crystal, space group, case, functional, result
HfNbNiSi2, "C2/m, No. 12", -, MACE-MPA-0 (machine-learned potential), formation enthalpy -0.80 eV per atom
(11-20) CdBiSb surface, "P3m1, No. 156", t_film = 8.5 Å, hybrid DFT (HSE06), calculated Eg 0.00 eV